DFT results

Calculations on polar orthorhombic (Pca21) HfO2 with Ba on 6.25% of the cation sites and compensating vacancies on 3.12% of the O sites ((001) film at -2% biaxial strain, one quasi-random Hf30Ba2O62 cell, uniform polarization reversal with oxygen crossing the cation planes, through Pbcm) with r²SCAN+rVV10 (remark: not checked against measurements) yield an activation barrier for ferroelectric switching of 127.4 meV per formula unit, an energy difference between the reversed and initial states at fixed dopant positions of 0.0 meV per formula unit and a half of the polarisation reversal 2P_s along the c-axis of 59.2 μC/cm2.
With r²SCAN+rVV10, we obtain for polar orthorhombic ZrO2 with Ti substituting for 12.5% of the cations (Zr28Ti4O64 SQS (one configuration), (111) film strained biaxially by +2%, collective polarization reversal, anions crossing the cation planes, Pbcm-mediated) (remark: not checked against measurements; the polar phase is strongly distorted) an activation barrier for ferroelectric switching of 139.6 meV per formula unit, an energy difference between the reversed and initial states at fixed dopant positions of 6.9 meV per formula unit, a half of the polarisation reversal 2P_s along the c-axis of 83.9 μC/cm2 and a spontaneous polarization along the film normal of 48.0 μC/cm2.
Calculations on (Sr, Sn)-codoped w-AlN with Sr on 12.5% and Sn on 12.5% of cation sites (no applied stress, one quasirandom Al36Sr6Sn6N48 supercell, lowest-energy route found for polarity inversion of 48 f.u., path unconstrained) with HSE06 on r²SCAN+rVV10 geometries (remark: not checked against measurements) yield an activation barrier for ferroelectric switching of 65.0 meV per formula unit.
Calculations on (Mg, Ti)-codoped w-AlN with Mg on 16.7% and Ti on 16.7% of cation sites ((0001) thin film, in-plane biaxial strain +2%, one Al32Mg8Ti8N48 quasirandom supercell, homogeneous ferroelectric switching along the path through the planar h-BN-like configuration) with DFT-LDA (remark: not checked against measurements) yield an activation barrier for ferroelectric switching of 86.1 meV per formula unit, an energy difference between the reversed and initial states at fixed dopant positions of -2.4 meV per formula unit and a half of the polarisation reversal 2P_s along the c-axis of 111.0 μC/cm2.
Calculations on wurtzite Zn0.67Mg0.33O with S on 4.17% of the anion sites (stress-free, one quasi-random Zn32Mg16O46S2 cell, uniform polarization reversal through the layered hexagonal structure) with HSE06 on r²SCAN+rVV10 geometries (remark: not checked against measurements) yield an activation barrier for ferroelectric switching of 89.9 meV per formula unit.
With r²SCAN, we obtain for polar orthorhombic (Pca21) HfO2 with Ba on 3.12% of the cation sites and Mo on 3.12% of the cation sites (stress-free, one quasi-random Hf30BaMoO64 cell, uniform polarization reversal with the polar and spacer layers swapping roles) (remark: not checked against measurements) an activation barrier for ferroelectric switching of 43.3 meV per formula unit, an energy difference between the reversed and initial states at fixed dopant positions of 2.6 meV per formula unit and a half of the polarisation reversal 2P_s along the c-axis of 49.6 μC/cm2.
Calculations on polar orthorhombic (Pca21) Hf0.5Zr0.5O2 with Y on 12.5% of the cation sites and W on 6.25% of the cation sites (stress-free, one quasi-random Hf13Zr13Y4W2O64 cell, uniform polarization reversal through the tetragonal structure) with HSE06 on r²SCAN+rVV10 geometries (remark: not checked against measurements) yield an activation barrier for ferroelectric switching of 20.1 meV per formula unit.
With r²SCAN, we obtain for Al0.75Sc0.25N:As (wurtzite, 8.33% of anion sites substituted) (no applied stress, one quasirandom Al36Sc12N44As4 supercell, lowest-energy route found for polarity inversion of 48 f.u., path unconstrained) (remark: not checked against measurements) an activation barrier for ferroelectric switching of 71.3 meV per formula unit.
With DFT-LDA, we obtain for (Zn, Si)-codoped w-AlN with Zn on 16.7% and Si on 16.7% of cation sites ((0001) thin film, in-plane biaxial strain 0%, one Al32Zn8Si8N48 quasirandom supercell, homogeneous ferroelectric switching along the path through the planar h-BN-like configuration) (remark: not checked against measurements) an activation barrier for ferroelectric switching of 483.9 meV per formula unit, an energy difference between the reversed and initial states at fixed dopant positions of 0.1 meV per formula unit and a half of the polarisation reversal 2P_s along the c-axis of 139.8 μC/cm2.
With HSE06 on r²SCAN+rVV10 geometries, we obtain for (Ga, La)-codoped w-AlN with Ga on 8.33% and La on 8.33% of cation sites (no applied stress, one quasirandom Al40Ga4La4N48 supercell, lowest-energy route found for polarity inversion of 48 f.u., path unconstrained) (remark: not checked against measurements) an activation barrier for ferroelectric switching of 63.2 meV per formula unit.
With HSE06 on r²SCAN+rVV10 geometries, we obtain for polar orthorhombic (Pca21) Hf0.5Zr0.5O2 with Sn on 6.25% of the cation sites ((001) film at -2% biaxial strain, one quasi-random Hf15Zr15Sn2O64 cell, uniform polarization reversal with the polar and spacer layers swapping roles) (remark: not checked against measurements) an activation barrier for ferroelectric switching of 61.0 meV per formula unit.
Calculations on polar orthorhombic (Pca21) Hf0.5Zr0.5O2 with Al on 12.5% of the cation sites and Mo on 6.25% of the cation sites (stress-free, one quasi-random Hf13Zr13Al4Mo2O64 cell, uniform polarization reversal with the polar and spacer layers swapping roles) with r²SCAN (remark: not checked against measurements; another path to the same state is lower) yield an activation barrier for ferroelectric switching of 5.3 meV per formula unit.
With GGA-PBEsol, we obtain for wurtzite AlN with Ca on 2.08% of the cation sites and O on 2.08% of the anion sites (no applied stress, one quasirandom Al47CaN47O supercell, lowest-energy route found for polarity inversion of 48 f.u., path unconstrained) (remark: not checked against measurements) an activation barrier for ferroelectric switching of 84.0 meV per formula unit.
Calculations on polar orthorhombic (Pca21) Hf0.25Zr0.75O2 with Si on 6.25% of the cation sites (stress-free, one quasi-random Zr23Hf7Si2O64 cell, lowest unconstrained path found for polarization reversal in 32 formula units) with r²SCAN+rVV10 (remark: not checked against measurements; a more distorted form of the stress-free polar phase is lower; the path passes a structure below both polar states) yield an activation barrier for ferroelectric switching of 2.8 meV per formula unit.
With DFT-LDA, we obtain for polar orthorhombic (Pca21) HfO2 with Se on 3.12% of the anion sites (homogeneous switching via polar/spacer layer exchange, stress-free Hf32O62Se2 cell) (remark: not checked against measurements) an activation barrier for ferroelectric switching of 141.0 meV per formula unit, an energy difference between the reversed and initial states at fixed dopant positions of 47.6 meV per formula unit and a half of the polarisation reversal 2P_s along the c-axis of 61.8 μC/cm2.
Calculations on wurtzite Al0.75Sc0.25N with zirconium substituted on 6.25% of cation sites and a compensating cation-vacancy concentration of 2.08% of cation sites ((0001)-oriented film at +1% biaxial strain, single Al32Sc12Zr3N48 special quasirandom structure, lowest unconstrained polarization-switching path found for 48 formula units) with r²SCAN (remark: not checked against measurements) yield an activation barrier for ferroelectric switching of 46.1 meV per formula unit.
Calculations on Pca2₁ Hf0.5Zr0.5O2 with 3.12% Zn on cation sites, compensated by vacancies on 1.56% of O sites ((001)-oriented film at -2% biaxial strain, single Zr16Hf15ZnO63 special quasirandom structure, lowest unconstrained polarization-switching path found for 32 formula units) with DFT-LDA (remark: not checked against measurements; the path passes a structure below both polar states) yield an activation barrier for ferroelectric switching of 29.0 meV per formula unit.
With DFT-LDA, we obtain for w-Al0.67Sc0.33N with 2.08% of the anion sites occupied by C and 2.08% by O (no applied stress, one quasirandom Al32Sc16CN46O supercell, lowest-energy route found for polarity inversion of 48 f.u., path unconstrained) (remark: not checked against measurements) an activation barrier for ferroelectric switching of 58.2 meV per formula unit.
Calculations on Zn0.67Mg0.33O:Se (wurtzite, 4.17% of anion sites substituted) (no applied stress, one quasirandom Zn32Mg16O46Se2 supercell, lowest-energy route found for polarity inversion of 48 f.u., path unconstrained) with r²SCAN (remark: not checked against measurements) yield an activation barrier for ferroelectric switching of 53.2 meV per formula unit.
Calculations on La- and Mo-codoped o-ZrO2 (Pca2₁), La at 12.5% and Mo at 6.25% of the cation sublattice (zero stress, one Zr26La4Mo2O64 SQS supercell, coherent switching path through the t-phase) with GGA-PBEsol (remark: not checked against measurements; probably an upper bound; the tetragonal structure is distorted) yield an activation barrier for ferroelectric switching of 7.7 meV per formula unit.
With GGA-PBEsol, we obtain for (Li, Ta)-codoped w-GaN with Li on 8.33% and Ta on 8.33% of cation sites (no applied stress, one quasirandom Ga40Li4Ta4N48 supercell, lowest-energy route found for polarity inversion of 48 f.u., path unconstrained) (remark: not checked against measurements) an activation barrier for ferroelectric switching of 79.1 meV per formula unit.
Calculations on (Mg, Ti)-codoped w-AlN with Mg on 8.33% and Ti on 8.33% of cation sites ((0001) thin film, in-plane biaxial strain +3%, one Al40Mg4Ti4N48 quasirandom supercell, homogeneous ferroelectric switching along the path through the planar h-BN-like configuration) with DFT-LDA (remark: not checked against measurements) yield an activation barrier for ferroelectric switching of 88.4 meV per formula unit, an energy difference between the reversed and initial states at fixed dopant positions of 4.7 meV per formula unit and a half of the polarisation reversal 2P_s along the c-axis of 111.2 μC/cm2.
Calculations on wurtzite ZnO containing 8.33 at.% cadmium relative to total cations ((0001)-oriented film at -1% biaxial strain, single Zn44Cd4O48 special quasirandom structure, lowest unconstrained polarization-switching path found for 48 formula units) with GGA-PBEsol (remark: not checked against measurements) yield an activation barrier for ferroelectric switching of 59.0 meV per formula unit.
With r²SCAN, we obtain for (Mg, Si)-codoped w-AlN with Mg on 8.33% and Si on 8.33% of cation sites ((0001)-oriented film at -3% biaxial strain, single Al40Mg4Si4N48 special quasirandom structure, lowest unconstrained polarization-switching path found for 48 formula units) (remark: not checked against measurements) an activation barrier for ferroelectric switching of 88.3 meV per formula unit.
With GGA-PBEsol, we obtain for (Li, Hf)-codoped w-GaN with Li on 2.08% and Hf on 4.17% of cation sites (zero stress, single Ga45Hf2LiN48 SQS, homogeneous polarization switching via the nonpolar h-BN-like phase) (remark: not checked against measurements) an activation barrier for ferroelectric switching of 393.4 meV per formula unit, an energy difference between the reversed and initial states at fixed dopant positions of -1.0 meV per formula unit and a half of the polarisation reversal 2P_s along the c-axis of 131.4 μC/cm2.
Calculations on Al- and Ta-codoped o-ZrO2 (Pca2₁), Al at 6.25% and Ta at 6.25% of the cation sublattice (Zr28Al2Ta2O64 SQS (one configuration), (001) film strained biaxially by 0%, collective polarization reversal, anions crossing the cation planes, Pbcm-mediated) with HSE06 on r²SCAN+rVV10 geometries (remark: not checked against measurements) yield an activation barrier for ferroelectric switching of 171.0 meV per formula unit.
With GGA-PBEsol, we obtain for the polar orthorhombic Pca21 phase of Hf0.5Zr0.5O2 codoped with nitrogen on 3.12% and fluorine on 3.12% of the anion sites (unstressed, one Hf16Zr16O60N2F2 SQS, uniform polarization inversion, SA-type oxygen displacement across the cation planes, Pbcm structure on the path) (remark: not checked against measurements) an activation barrier for ferroelectric switching of 150.2 meV per formula unit, an energy difference between the reversed and initial states at fixed dopant positions of 10.5 meV per formula unit and a half of the polarisation reversal 2P_s along the c-axis of 66.0 μC/cm2.
With r²SCAN, we obtain for polar orthorhombic (Pca21) ZrO2 with Ce on 12.5% of the cation sites ((001) film at -2% biaxial strain, one quasi-random Zr28Ce4O64 cell, uniform polarization reversal with oxygen crossing the cation planes, through Pbcm) (remark: not checked against measurements) an activation barrier for ferroelectric switching of 129.3 meV per formula unit, an energy difference between the reversed and initial states at fixed dopant positions of -0.1 meV per formula unit and a half of the polarisation reversal 2P_s along the c-axis of 70.8 μC/cm2.
With DFT-LDA, we obtain for Pca2₁ ZrO2 with 6.25% Er on cation sites, compensated by vacancies on 1.56% of O sites (uniform switching through the tetragonal structure, (001) film, ε_biax = -2%, one quasirandom Zr30Er2O63 cell) (remark: not checked against measurements) an activation barrier for ferroelectric switching of 23.4 meV per formula unit, an energy difference between the reversed and initial states at fixed dopant positions of 12.9 meV per formula unit and a half of the polarisation reversal 2P_s along the c-axis of 54.4 μC/cm2.
Calculations on Sr- and Mo-codoped o-ZrO2 (Pca2₁), Sr at 6.25% and Mo at 6.25% of the cation sublattice (no applied stress, one quasirandom Zr28Sr2Mo2O64 supercell, lowest-energy route found for polarity inversion of 32 f.u., path unconstrained) with GGA-PBEsol (remark: not checked against measurements; the path passes a structure below both polar states; its saddle is one of uniform reversal) yield an activation barrier for ferroelectric switching of 4.2 meV per formula unit.
Calculations on (Zn, Mo)-codoped w-AlN with Zn on 25% and Mo on 8.33% of cation sites (no applied stress, one quasirandom Al32Zn12Mo4N48 supercell, lowest-energy route found for polarity inversion of 48 f.u., path unconstrained) with DFT-LDA (remark: not checked against measurements; an electronic state is unsure; a structure has almost no gap, so the k-mesh may be too coarse) yield an activation barrier for ferroelectric switching of 89.0 meV per formula unit.
Calculations on wurtzite GaN with As on 2.08% of the anion sites (stress-free, Ga48N47As cell, lowest unconstrained path found for polarization reversal in 48 formula units) with r²SCAN+rVV10 (remark: not checked against measurements) yield an activation barrier for ferroelectric switching of 115.9 meV per formula unit.